Computed values

Formula & Symmetry & Case & Theory & Remark & Result \\
\hline
ZnF$_2$(110) & - & reaction Zn(OiPr)* + F* → Zn vacancy + ZnF(OiPr)(g) at a top Zn atom (originally bonded to 5 F), cell area 1.65 nm² & r²SCAN+rVV10 & not checked against measurements & desorption energy of the etching product 4.62 eV \\
MoO$_2$Cl$_2$ adsorbed on the bare (110) facet of Cu & - & coverage 0.93 per nm², reacted: split into MoO2Cl (on Cu) and Cl (on Cu), 1 Mo-Cl bond opened & rev-vdW-DF2 & the same calculation in r2SCAN+rVV10 missed its lab check; other products may be lower & reaction energy for chemisorption from the gas, with reaction at the surface (negative = exothermic) -2.31 eV \\
α-AlF3(01-12) with one added AlF3 unit & - & reaction Al* + 3 F* + CH3CN(g) → AlF3(CH3CN)(g) at the added Al atom (originally bonded to 5 F), 1.92 nm² cell & rev-vdW-DF2//r²SCAN+rVV10 & not checked against measurements & overall energy of reaction per atom etched 1.50 eV \\
gaseous TeH(iPr) & - & name: hydrido(isopropyl)tellurium & binary-encounter-Bethe (BEB) theory on Hartree-Fock orbitals with an ωB97M-V threshold & this method missed its lab check & maximum total ionisation cross section by electron impact 13.7 Å² \\
amorphous In-Ga oxide (In:Ga = 1:5) & - & Ga atom (bonded to 4 O; 2.05 Å from the defect) at an O vacancy (charge 0; the missing O was bonded to 1 In and 2 Ga; nearest metals Ga at 1.6 Å, Ga at 2.1 Å, In at 2.2 Å, Ga at 3.0 Å and Ga at 3.3 Å) & HSE06 on r²SCAN geometries & such values missed their lab check; a learned potential made the glass & ⁷¹Ga quadrupolar coupling constant C_Q 17.3 MHz \\
wurtzite ZnO & P63mc & Re on Zn's site, charge +2, spin 3/2, about Cs symmetry, nucleus: Zn with 4 O at 1.90 to 2.15 Å, 3.02 Å from the atom with the most spin & DD-PBE0 on HSE06 geometries & - & ⁶⁷Zn quadrupolar coupling constant C$_Q$ 36.9 MHz; atomic spin population (Voronoi partitioning) 0.009 electrons \\
a shorted capacitor of polar (Pca21) Hf0.5Zr0.5O2 (001) between W(110) electrodes & - & 8 cation planes thick, ordered alloy, bcc W strained to fit the film, abrupt single-domain model, polarization counted from cubic fluorite, with Nb in place of the metal of the electrode's first plane at its top interface, polarized toward the top interface & r²SCAN+rVV10 & not checked against measurements & shift in the top-interface electron SBH from the unmodified interface's -0.84 eV \\
amorphous In2O3 & - & O atom (bonded to 4 In at 2.14 to 2.20 Å), defect-free, quenched sample 5 & HSE06 on r²SCAN geometries & such values missed their lab check; a learned potential made the glass & oxygen-17 quadrupolar coupling C_Q -1.74 MHz \\
pristine (10$\bar{1}$0) facet of GaN & - & one impact of a neutral 15 eV Ar atom, normally incident, impact parameters 1.79 Å (N, at the top) and 1.80 Å (Ga, 0.3 Å below the top), 0 K, depth zero at the highest host atom, positive inward, negative outward & r²SCAN molecular dynamics & one trajectory, not a mean & E$_{kin}$ of the projectile at 1.3 fs 15.04 eV; E$_{kin}$ of the projectile at 8.9 fs 15.05 eV; E$_{kin}$ of the projectile at 16.5 fs 14.66 eV; E$_{kin}$ of the projectile at 24.2 fs 12.69 eV; E$_{kin}$ of the projectile at 34.2 fs 6.01 eV; E$_{kin}$ of the projectile at 38.1 fs 3.21 eV \\
interstitial oxygen near the interface between amorphous Al$_2$O$_3$ and bixbyite In$_2$O$_3$(001) & - & 7.5 Å into the bixbyite In2O3 from interface 1, bonded to 1 In + 2 O at charge +2, bonded to 4 In at charge -2 & TASK & one site in one model; a metastable level in HSE06; the defect moves or rebonds away from this site; its depth differs with its charge; the same calculation in HSE06 missed its lab check & 0/-1 thermodynamic transition level with respect to the VBM of bixbyite In$_2$O$_3$ 1.94 eV; -1/-2 thermodynamic transition level with respect to the VBM of bixbyite In$_2$O$_3$ 1.38 eV \\
the aqueous equilibrium [Cd(H2O)7]²⁺ + Br⁻ ⇌ [CdBr(H2O)5]⁺ + 2 H2O & - & - & PBE0-D3(BJ)/SMD//B3LYP-D4 with 12 explicit outer waters & the same calculation in ωB97M-V/SMD missed its lab check; the method's mean absolute error on like measurements is 3.3 log units & log₁₀ K$_{bind}$ (25 °C) 5.0 \\
zinc-blende GaP & - & vacancy–Te defect pair ($\mathrm{V_{Ga}}$–$\mathrm{Te_{P}}$), -1 charge state, S = 1/2, symmetry close to Cs & DD-PBE0 on HSE06 geometries & - & net unpaired spin on all gallium atoms combined 0.09 electrons; net unpaired spin on all phosphorus atoms combined 0.90 electrons; net unpaired spin on all tellurium atoms combined 0.01 electrons \\
oxygen diffusion in bulk body-centered cubic tungsten & - & - & RPBE & the same calculation in r2SCAN missed its lab check & activation energy for interstitial O migration 0.21 eV \\
reactant adduct in the vapor-phase ligand-exchange step Mo(CH$_3$)F$_5$ + Al(CH$_3$)$_3$ → Mo(CH$_3$)$_2$F$_4$ + Al(CH$_3$)$_2$F & - & spin singlet & PBE0-D3(BJ)//ωB97X-D3(BJ) & not checked against measurements & enthalpy relative to the separated reactants at 298 K -37.6 kJ mol⁻¹ \\
RuTi & Pm$\bar{3}$m, cubic & Na dissolved, Δμ$_i$ ≤ 0 and vacancy E$_f$ ≥ 0 as the only bounds on the rich limits, no limits from other compounds & RPBE on r²SCAN geometries & the same calculation in r2SCAN missed its lab check; may not be converged with the cell's size; this route is in doubt & Q (V_Ti mechanism, equilibrium, Ru-rich, from the most stable site) 4.61 eV; equilibrium activation energy for diffusion by the Ti vacancy mechanism, relative to its most stable site (Ti-rich limit) 6.91 eV \\
Si$_3$H$_8$(ads) → SiH$_3$SiHSiH$_3$(ads) + H(ads) on NbSi$_2$(10$\bar{1}$2) (Si termination, Cl precoverage 9.1 nm⁻²) & - & A = 1.53 nm² & rev-vdW-DF2 & this method missed its lab check on clean surfaces' barriers; the surface itself rearranges; the layer rearranges into a lower form than its reference; the layer rearranges into a higher form than its reference, and a lower one may exist; the layer has a lower arrangement that the search missed; the barrier may be too high, as the path starts above the reactants' lowest state; the search may have missed a lower arrangement of the layer; may include a further rebuilding of the surface & reverse activation energy relative to the separately adsorbed products 1.97 eV \\